Simulation summary

Al4Mn2Sc in I4/mmm, no. 139 by PBEsol -> transverse elastic wave velocity in the polycrystal 4.243 km s⁻¹, elastic-constant Debye temperature TD 571.0 K
PbCdRb2Te4 in P4/nbm, no. 125 by PET-OMat-S (machine-learned potential) -> transverse elastic wave velocity in the polycrystal 1.131 km s⁻¹, elastic-constant Debye temperature TD 110.9 K
SrTiNiAs2 in F222 by MACE-MPA-0 (machine-learned potential) -> transverse elastic wave velocity in the polycrystal 2.059 km s⁻¹, elastic-constant Debye temperature TD 250.6 K
BiAg3O4 in Aem2, no. 39 by MACE-MPA-0 (machine-learned potential) (remark: doubtful) -> transverse elastic wave velocity in the polycrystal 1.320 km s⁻¹, elastic-constant Debye temperature TD 178.2 K
Fe5BGe2 in I4/mcm, no. 140 by PBEsol -> transverse elastic wave velocity in the polycrystal 3.163 km s⁻¹, elastic-constant Debye temperature TD 474.9 K
Sb4N6Se in Pnnm, no. 58 by PBEsol (remark: doubtful: it relaxed to a cell whose proportions differ from the given one's by over 8%) -> transverse elastic wave velocity in the polycrystal 1.510 km s⁻¹, elastic-constant Debye temperature TD 183.2 K
NaKRbP in P63mc, no. 186 by PBEsol -> transverse elastic wave velocity in the polycrystal 2.070 km s⁻¹, elastic-constant Debye temperature TD 216.9 K
Hf2CoAl3 in P63/mmc by PBEsol -> transverse elastic wave velocity in the polycrystal 3.291 km s⁻¹, elastic-constant Debye temperature TD 432.3 K
SnCr7 in I4/mmm, no. 139 by r2SCAN (remark: doubtful) -> transverse elastic wave velocity in the polycrystal 3.368 km s⁻¹, elastic-constant Debye temperature TD 450.7 K
Zn3AsCl3 in Pm by PBEsol -> transverse elastic wave velocity in the polycrystal 1.866 km s⁻¹, elastic-constant Debye temperature TD 212.1 K
ordered Sr0.25Ca0.75Ni in P3m1, no. 156 by r2SCAN -> transverse elastic wave velocity in the polycrystal 2.004 km s⁻¹, elastic-constant Debye temperature TD 226.0 K
AlK3P2 in C2/c, no. 15 by PBEsol -> transverse elastic wave velocity in the polycrystal 1.610 km s⁻¹, elastic-constant Debye temperature TD 163.4 K
PdAu2In6 in C2/m, C2/m order by PET-OMat-S (machine-learned potential) -> transverse elastic wave velocity in the polycrystal 1.588 km s⁻¹, elastic-constant Debye temperature TD 183.6 K
MgSrO4 in C2, no. 5 by r2SCAN -> transverse elastic wave velocity in the polycrystal 3.168 km s⁻¹, elastic-constant Debye temperature TD 458.9 K
Cd3Be2Se4Te in Imm2 by PBEsol -> transverse elastic wave velocity in the polycrystal 2.013 km s⁻¹, elastic-constant Debye temperature TD 233.0 K
CoCaGe in Pnma, no. 62, at a pressure of 6 GPa by PBEsol -> transverse elastic wave velocity in the polycrystal 3.061 km s⁻¹, elastic-constant Debye temperature TD 404.2 K